Simulation summary

Within r2SCAN+rVV10, Ga2Si2O7 (P21/c) is found to have a B_0 of 132 GPa. Within r2SCAN+rVV10, Ga4GeSb2Te (I-4) is found to have a B_0 of 56 GPa. Within r2SCAN meta-GGA, Ti5Tl (Cmmm) is found to have a B_0 of 109 GPa. CaNiF6 (R-3) was studied in r2SCAN+U+rVV10, where its B_0 equals 38 GPa.